The (10-10) surface of Ti2RuAl3 (P6_3/mmc) (8.8 Å film) was studied in HISS+SOC, where its calculated band-gap energy equals 0.00 eV.